Simulation summary

According to r2SCAN, Sc4GaGeC2 [P-6m2] has a formation energy from the elements of -0.69 eV per atom.